Calculated properties

When Hf3ZrTaS6Se4 (Cm, monoclinic) is calculated with vdW-DF-C09 (remark: doubtful: it includes the strain energy of another functional's geometry), the energy of mixing from Hf3Zr2S6Se4 and Hf3Ta2S6Se4 in the Cm structure is 5.431 meV/atom.